First-principles data

Crystal	Case	Theory	Remark	Result
hydroxylated (-111) face of monoclinic-phase HfO2 bearing 2.3 terminal and 2.3 bridging OH groups per square nanometer	O atom (bonded to C and Ti, and to Hf of the surface; one of 3 alike) of intact adsorbed Ti(OMe)4, 0.76 nm⁻² coverage	PBEsol ΔSCF on r2SCAN+rVV10 geometries	not checked against measurements; a bond of the surface opens	core-level O 1s binding-energy shift (relative to O bonded to C and Ti in gaseous Ti(OMe)4) 0.44 eV
amorphous SiO2 with 4.1 OH per nm²	band of the bend of OH bonded to Si (mixed with the Si-O stretch of OH bonded to Si; the 2nd highest in wavenumber of 3 such; 2 modes per cell), 1.5 nm² cell	rev-vdW-DF2	such values missed their lab check in r2SCAN+rVV10; one small patch, and a learned potential made the glass	intensity-weighted band center in the harmonic approximation 971 1/cm